Formula, Case, Theory, Remark, Result
CHCCHCC* on Al/Ir-terminated IrAl(110) precovered with 15.6 Al*/nm², supercell area of 1.02 nm², RPBE//rev-vdW-DF2, the same calculation in rev-vdW-DF2 missed its lab check on clean surfaces; the surface itself rearranges, formation energy (against CH4(g) and H2(g)) 8.93 eV; change in adsorption energy from the clean surface (positive if weaker) 0.39 eV
CH2C(CH)NCCHN adsorbed on the Co/Si-terminated CoSi2(110) surface, -, RPBE//rev-vdW-DF2, the same calculation in rev-vdW-DF2 missed its lab check, "formation energy (against CH4(g), NH3(g) and H2(g)) 8.83 eV"
Si(ads) on Ir(211) predosed with Si to 3.7 atoms per nm², supercell area of 1.09 nm², RPBE//rev-vdW-DF2, the same calculation in rev-vdW-DF2 missed its lab check on clean surfaces, formation energy (against SiH4(g) and H2(g)) -1.18 eV; change in adsorption energy from the clean surface (positive if weaker) 0.89 eV
O interstitial near the amorphous HfO2/amorphous In2O3 interface, "5.0 Å into amorphous In2O3 from interface 2, bonded to 2 In + 1 O at charge +2 and to 3 In at charge -2, EF at the VBM of amorphous In2O3, vs O2 molecules", r²SCAN, one site in one model; its depth differs with its charge; not checked against measurements, formation energy (charge +2) -0.84 eV
H_ad on Cp/Rh(211) with a Cp surface density of 1.7 nm⁻², supercell area of 1.78 nm², r²SCAN+rVV10//rev-vdW-DF2, the same calculation in rev-vdW-DF2 missed its lab check on clean surfaces; the search may have missed a lower arrangement of the layer; the slab's lower magnetic state isn't used, formation energy (against H2(g)) -0.71 eV
SiF adsorbed on Pt(111), -, RPBE//rev-vdW-DF2, the same calculation in rev-vdW-DF2 missed its lab check, "formation energy (against HF(g), SiH4(g) and H2(g)) -2.96 eV"
O vacancy close to the Ge(001)/HfO2 interface, "1.2 Å into the amorphous HfO2 from interface 1, the upper (001) face of Ge against HfO2, at a site bonded to 1 Ge + 1 Hf, Fermi level at the VBM of Ge, against O2 molecules", HISS, one site in one model; includes a wider rearrangement of the stack; the defect moves or rebonds away from this site; not converged with the cell's size; a lower structure may be missing; not checked against measurements, formation energy (charge +2) -0.92 eV
NiCl adspecies on the Al termination of NiAl(100), -, r²SCAN+rVV10//rev-vdW-DF2, the same calculation in rev-vdW-DF2 missed its lab check, "formation energy (against Ni(s), HCl(g) and H2(g)) -2.20 eV"
O at an interstitial site near the interface between (1-100)-oriented 4H-SiC and its SiO2 overlayer, "5.5 Å into the 4H-SiC from interface 2, bonded to 1 C + 1 Si at charge 0, bonded to 4 Si at charge -2, Fermi level at the VBM of 4H-SiC, against O2 molecules", r²SCAN, one site in one model; its depth differs with its charge; not checked against measurements, formation energy (charge -2) 5.33 eV
F on O's site in amorphous InGaZnO4 (cooled at 270 K/ps), "at an O site originally bonded to Ga at 1.90 Å, Ga at 2.04 Å, In at 2.12 Å, In at 2.30 Å, Fermi level at the conduction band minimum, against ½F2 and ½O2", HSE06, a learned potential made the glass; not checked against measurements; one site in one model; includes a lasting rearrangement of the glass, formation energy (charge +1) -0.94 eV
CH3O adsorbed on Mo(321) precovered with 3.6 N(CH3)2 per nm², 1.11 nm² cell, RPBE//rev-vdW-DF2, the same calculation in rev-vdW-DF2 missed its lab check on clean surfaces, "formation energy (against CH4(g), H2O(g) and H2(g)) 0.98 eV; change in adsorption energy from the clean surface (positive if weaker) 1.15 eV"
CH3C adsorbed on Ni/Si-terminated NiSi(010) (axes b < a < c), -, r²SCAN+rVV10//rev-vdW-DF2, the same calculation in rev-vdW-DF2 missed its lab check, formation energy (against CH4(g) and H2(g)) 1.53 eV
HfF2 adsorbed on the Hf/N-terminated HfN(100) surface, -, RPBE//rev-vdW-DF2, the same calculation in rev-vdW-DF2 missed its lab check, "formation energy (against Hf(s), HF(g) and H2(g)) -3.43 eV"
Al(C2H5)Cl adsorbed on the Al/Ru-terminated RuAl(110) surface, -, RPBE//rev-vdW-DF2, the same calculation in rev-vdW-DF2 missed its lab check, "formation energy (against Al(s), CH4(g), HCl(g) and H2(g)) -0.46 eV"
CH3CH2O adsorbed on CH2CHCHCH2-precovered Ru(0001) with 2.0 CH2CHCHCH2 per nm², supercell area of 1.02 nm², r²SCAN+rVV10//rev-vdW-DF2, the same calculation in rev-vdW-DF2 missed its lab check on clean surfaces, "formation energy (against CH4(g), H2O(g) and H2(g)) 0.96 eV; change in adsorption energy from the clean surface (positive if weaker) 0.24 eV"
Ga-vacancy defect near the interface of a pseudomorphically strained Al0.5Ga0.5N epilayer on GaN(0001), "1.0 Å into the Al0.5Ga0.5N from interface 2, the N face, (000-1), of GaN against Al0.5Ga0.5N, at a site bonded to 4 N, Fermi level at the VBM of GaN, against α-Ga", r²SCAN, one site in one model; not checked against measurements, formation energy (charge 0) 7.46 eV; formation energy (charge -1) 8.28 eV; formation energy (charge -2) 9.55 eV; formation energy (charge -3) 11.15 eV
interstitial O near the interface of HfO2/SiO2 on Si(110), "1.1 Å into the amorphous SiO2 from interface 1, the upper (110) face of Si against SiO2, bonded to 2 Si at charge 0, bonded to 2 Si at charge -2, Fermi level at the VBM of Si, against O2 molecules", HISS, one site in one model; the defect moves or rebonds away from this site; not checked against measurements, formation energy (charge 0) -4.42 eV
In on Al's site near the interface of amorphous Al2O3 on bixbyite In2O3(001), "0.9 Å into the amorphous Al2O3 from interface 1, at a site bonded to 4 O, Fermi level at the VBM of bixbyite In2O3, against tetragonal In and fcc Al", r²SCAN, one site in one model; not checked against measurements, formation energy (charge 0) 4.50 eV
F dopant at the O site of amorphous In-Ga-O with cation ratio In:Ga = 1:5, "site: O, original bonds: Ga 1.89/1.93/2.06/2.28 Å, Fermi level: CBM, reference states: ½F2 and ½O2", DD-PBE0, a learned potential made the glass; not checked against measurements; one site in one model; includes a lasting rearrangement of the glass, formation energy (charge +1) -0.64 eV
"atomic H on PtSi(011), Si termination, axis convention b < a < c, precovered by 5.7 F per nm²", supercell area of 1.58 nm², r²SCAN+rVV10//rev-vdW-DF2, the same calculation in rev-vdW-DF2 missed its lab check on clean surfaces; the surface itself rearranges; the layer rearranges into a lower form than its reference; an adsorbed state may be short-lived, formation energy (against H2(g)) 0.01 eV; change in adsorption energy from the clean surface (positive if weaker) 0.83 eV
interstitial H near the interface of HfO2 on GaN(0001), "1.3 Å into the amorphous HfO2 from interface 1, the Ga face, (0001), of GaN against HfO2, bonded to 1 O at charge +1, bonded to 2 Hf at charge -1, Fermi level at the VBM of GaN, against H2 molecules", HSE06, one site in one model; not checked against measurements, formation energy (charge +1) -2.93 eV
Cl on O's site in amorphous Ga-Zn oxide (Ga:Zn = 2:1), "at an O site originally bonded to Ga at 1.83 Å, Ga at 1.84 Å, Zn at 2.02 Å, Fermi level at the conduction band minimum, against ½Cl2 and ½O2", HSE06 (relaxed in HSE06), a learned potential made the glass; not checked against measurements; one site in one model; includes a lasting rearrangement of the glass, formation energy (charge +1) 2.22 eV; formation energy (charge -1) 2.49 eV
Al(EtCp)Cl adsorbed on Al-terminated Ni2Al3(10-11), -, rev-vdW-DF2, this method missed its lab check, "formation energy (against Al(s), CH4(g), HCl(g) and H2(g)) 4.15 eV"
"Cl-covered (7.7 atoms/nm²), Al/Co-terminated CoAl(110) surface with one H adatom added", supercell area of 0.91 nm², RPBE//rev-vdW-DF2, the same calculation in rev-vdW-DF2 missed its lab check on clean surfaces, formation energy (against H2(g)) -0.34 eV; change in adsorption energy from the clean surface (positive if weaker) 0.26 eV
one F atom replacing one O atom in amorphous In-Ga-Zn oxide (In:Ga:Zn atomic ratio 2:3:1), "for EF at the conduction band minimum and ½F2 and ½O2 reservoirs, at the oxygen site formerly bound to gallium at 1.86 and 1.87 Å and indium at 2.30 Å", HSE06 (relaxed in HSE06), a learned potential made the glass; not checked against measurements; one site in one model; includes a lasting rearrangement of the glass, formation energy (charge +1) -0.69 eV
"O vacancy with one H inside, in amorphous InSbO (cation ratio In:Sb = 5:1)", "average over sites, Fermi energy at the conduction band bottom, with respect to ½O2 and ½H2", r²SCAN, "a learned potential made the glass; not checked against measurements; some of its traps are shallow in r2SCAN, and may ionise in a larger cell", formation energy (charge -1) 4.57 eV
Cu(acac) adsorbed on Al/Cu-terminated θ-CuAl2(101), acac: acetylacetonate, r²SCAN+rVV10//rev-vdW-DF2, "the same calculation in rev-vdW-DF2 missed its lab check; some starts fell apart, so it may be short-lived", "formation energy (against Cu(s), CH4(g), H2O(g) and H2(g)) 4.06 eV"
O atom in an interstitial position near the boundary between orthorhombic HfO2(100) and amorphous SiO2, "5.6 Å into the orthorhombic HfO2 from interface 2, bonded to 3 Hf + 1 O at charge 0, bonded to 3 Hf at charge -2, Fermi level at the VBM of orthorhombic HfO2, against O2 molecules", HISS, one site in one model; not checked against measurements, formation energy (charge 0) 1.70 eV; formation energy (charge -1) 5.29 eV; formation energy (charge -2) 7.62 eV
N_O defect near the interface between amorphous HfO2 and the amorphous InGa3Zn2O8 beneath it, "0.1 Å into the amorphous InGa3Zn2O8 from interface 1, at a site bonded to 2 Hf + 1 In, Fermi level at the VBM of amorphous InGa3Zn2O8, against N2 molecules and O2 molecules", HISS, one site in one model; not checked against measurements, formation energy (charge 0) 5.03 eV
CH3CH2CH adsorbed on the Si/Ti-terminated Ti5Si3(0001) surface, -, optB88-vdW//rev-vdW-DF2, the same calculation in rev-vdW-DF2 missed its lab check; the program warned about an electronic state, formation energy (against CH4(g) and H2(g)) 0.95 eV
"missing oxygen atom in amorphous In-Ga-Zn oxide with In, Ga and Zn in the atomic ratio 10:1:1", "mean over 3 sampled sites with 3 In + 1 Zn around O, Fermi level at the conduction band bottom, relative to ½O2", HSE06, a learned potential made the glass; not checked against measurements, formation energy (charge +2) 1.32 eV
O interstitial near the amorphous HfO2/amorphous InGaZn4O7 interface, "1.6 Å into the amorphous HfO2 from interface 2, bonded to 1 O at charge +2, bonded to 1 Hf + 1 In + 2 Zn at charge -2, Fermi level at the VBM of amorphous InGaZn4O7, against O2 molecules", HISS, one site in one model; not checked against measurements, formation energy (charge 0) 0.97 eV